Computed values

Formula  Symmetry  Method  Remark  Energy of mixing from Ta4WCr and V4WCr in the P4/mmm structure [meV/atom]
orthorhombic Ta3VWCr  Imm2  rVV10  doubtful: it includes the strain energy of another functional's geometry  37.43